According to HSE06, Ti replacing Si adjacent to As replacing Si in 4H-SiC (4H polytype, charge 0, spin 1/2, on the hexagonal site of Si and the quasi-cubic site of Si, about Cs symmetry, nucleus: C with 2 Si at 1.86 Å, 1 As at 1.89 Å and 1 Ti at 2.13 Å, 2.13 Å from the atom with the most spin) has a smallest-magnitude principal component of the carbon-13 HFC tensor of -13.1 MHz, a ¹³C hyperfine principal value A2 (intermediate in magnitude) of -15.8 MHz, a largest-magnitude principal value of the ¹³C hyperfine tensor of -15.9 MHz and a part of the ¹³C hyperfine constant a_iso due to core-electron spin polarization of 2.27 MHz.

According to HSE06, the Be–vacancy pair in diamond (C) (charge +1, spin 1/2, about Cs symmetry, nucleus: C with 3 C at 1.50 to 1.51 Å, 4.1 Å from the atom with the most spin) (remark: may not be the lowest state of this charge) has a smallest-magnitude principal component of the carbon-13 HFC tensor of 40.1 MHz, a ¹³C hyperfine principal value A2 (intermediate in magnitude) of 41.5 MHz, a largest-magnitude principal value of the ¹³C hyperfine tensor of 121 MHz and a part of the ¹³C hyperfine constant a_iso due to core-electron spin polarization of -30.4 MHz.